Computed values

* rhombohedral NaAg2IrCl6 [R-3, rhombohedral], 193Ir Mössbauer spectrum: r2SCAN quadrupole splitting (Ir) -0.10 mm/s, field gradient Vzz (Ir) -0.63 ×10²¹ V/m², field gradient's asymmetry (Ir) 0.00
* β-cadmium diphosphide, electrons: HSE06 with spin–orbit coupling Seebeck coefficient at 900 K (doping 1e+18 per cm³) -658 μV/K, Seebeck coefficient at 900 K (doping 1e+19 per cm³) -460 μV/K, Seebeck coefficient at 900 K (doping 1e+20 per cm³) -266 μV/K, Seebeck coefficient at 900 K (doping 1e+21 per cm³) -112 μV/K
* orthorhombic Cr3Ni13 [Amm2, orthorhombic]: r2SCAN energy above hull 45 meV/atom, cohesive energy 4.39 eV/atom, states at Fermi level 1.10 per eV per atom, unenhanced Sommerfeld coefficient 41.6 mJ/(mol K²), density 8.70 g/cm³
* tetragonal Bi2OS2 [P4/nmm, tetragonal], S on the O site, in the growth that favours it most: r2SCAN+rVV10 with HSE06 band edges (remark: further charges may be stable) formation energy with Fermi level at valence band top (charge 0) 1.42 eV
* HP-KB3O5 [C2/c], electrons: r2SCAN with spin–orbit coupling Seebeck coefficient at 300 K (doping 1e+21 per cm³) -21 μV/K
* cubic Ba12Cu6Al [Im-3, cubic]: r2SCAN field gradient Vzz (Ba) 5.16 ×10²¹ V/m², field gradient's asymmetry (Ba) 0.90, quadrupole coupling size (Ba) 29.4 MHz, highest NQR line (Ba) 16.6 MHz, field gradient Vzz (Cu) 3.77 ×10²¹ V/m², field gradient's asymmetry (Cu) 0.03
* tetragonal Fe4Pd15Pt [P4/mmm, tetragonal]: r2SCAN with spin–orbit coupling magnetic anisotropy constant -0.28 MJ/m³, magnetic anisotropy energy -0.13 meV per magnetic atom
* La3IrPt2Sn3 [P-62m]: r2SCAN quadrupole coupling size (Ir) 74.4 MHz, highest NQR line (Ir) 37.2 MHz, field gradient Vzz (Pt) 48.0 ×10²¹ V/m², field gradient's asymmetry (Pt) 0.00
* tetragonal Zr2FeRu [P4/mmm, tetragonal]: r2SCAN with spin–orbit coupling magnetic anisotropy constant -0.16 MJ/m³, magnetic anisotropy energy -0.066 meV per magnetic atom
* diamond (carbon), Ce at a substitutional site, in the growth that favours it most: r2SCAN with HSE06 band edges formation energy with Fermi level at valence band top (charge +2) 16.44 eV, formation energy with Fermi level at valence band top (charge +1) 17.24 eV, formation energy with Fermi level at valence band top (charge 0) 18.81 eV, formation energy with Fermi level at valence band top (charge -1) 23.60 eV
* ZnSe [R3m]: r2SCAN with spin–orbit coupling undoped Seebeck coefficient with scattering by density of states (900 K) -1001 μV/K
* AuCd-type MoPt: PBE0 energy of formation -0.36 eV/atom
* Ba2Sr3CaTe6 [C2/m]: r2SCAN+rVV10 and r2SCAN hole polaron mass 0.91 m_e
* tetragonal Hf4CoPd [P4/mcc, tetragonal]: r2SCAN with spin–orbit coupling magnetic anisotropy constant -0.15 MJ/m³, magnetic anisotropy energy -0.10 meV per magnetic atom
* trigonal BSeF [P3m1, trigonal]: r2SCAN+rVV10 rms displacement along one axis at 0 K (B) 0.060 Å, rms displacement along one axis at 0 K (Se) 0.042 Å, rms displacement along one axis at 0 K (F) 0.072 Å
* monoclinic PdAuF5 [C2/c, monoclinic]: r2SCAN energy above hull 109 meV/atom